[r2SCAN] Hf₂Ta₄C₅ (C2/m), dilute Cu impurity: heat of solution of Cu = 3.62 eV, heat of solution of Cu at saturation = 3.62 eV, change of volume by one atom of Cu = 8.6 Å³, excess of the heat at saturation over that from the element = 0.00 eV